Simulation summary

TaTi5Fe2 (space group P-4m2) | HSE06 | calculated band gap 0.00 eV
La2BiTe (space group Cmme), -0.75% (001) biaxial strain | HSE06 | calculated band gap 0.00 eV
BaSrGe4O6 (space group Amm2) | HSE06 | calculated band gap 2.01 eV
MgZn3TeSe3 (space group Cm) | HSE06 | calculated band gap 2.04 eV
C20H16Cl4Cu4N4 (space group P-1) | DD-RSH-CAM | calculated band gap 4.69 eV
Tl2WBr6 (space group Fm-3m), -2% biaxial strain in the (111) plane | LDA | calculated band gap 0.00 eV
Cs3SeO4F (space group I4/mcm) | HSE06 | calculated band gap 6.16 eV
CuH2OCl (space group Pmma) | HSE06 (remark: doubtful: it relaxed to a cell whose proportions differ from the given one's by over 8%) | calculated band gap 2.59 eV
BaLaMn2S5 (space group P4/mmm), at 4 GPa | PBEsol+SOC | calculated band gap 0.00 eV
SnPS3 (space group R-3) | r²SCAN-L | calculated band gap 1.64 eV
Ba2TiBiSe6 (space group R-3) | HSE06 | calculated band gap 0.00 eV
FeBi2F8 (space group C2/m), +1% (001) biaxial strain | HSE06 | calculated band gap 3.20 eV
PbZn2O3 (space group Immm), at 10 GPa | HSE06 | calculated band gap 2.78 eV
nickel monosilicide (space group Pmmn), +2.4% shear, axes [100] and [001] | LDA | calculated band gap 0.00 eV [measured: unstrained NiSi (Pnma): band gap = 0 eV (metallic, no gap)]
ordered InP0.5As0.5 (space group P3m1) | HSE06 | calculated band gap 0.61 eV
Zr2Pd2InP (space group I-42d), ε_biax = +2.25% in the (100) plane, all other strains zero | HSE06 | calculated band gap 0.58 eV
Hf4MnRh3 (space group P4/mmm), +2.4% [110] uniaxial strain, lateral dimensions fixed | HSE06 | calculated band gap 0.00 eV
Ti2CoPtSi2 (space group R3m) | vdW-DF-cx | calculated band gap 0.00 eV
La4PTe3 (space group Cmmm) | r2SCAN | calculated band gap 0.00 eV
Cd2As3I (space group C2/c), +2% (010) biaxial strain | HSE06@PBE | calculated band gap 1.29 eV
C2H7N3O2 (space group P-1), at 3 GPa | r²SCAN+rVV10 | calculated band gap 3.82 eV
CoPd5C2 (space group C2) | HSE06 | calculated band gap 0.00 eV
LaBrClI (space group P-1) | DD-PBE0 | calculated band gap 4.50 eV
IrNi3Cu6Al2 (space group P3m1) | BEEF-vdW | calculated band gap 0.00 eV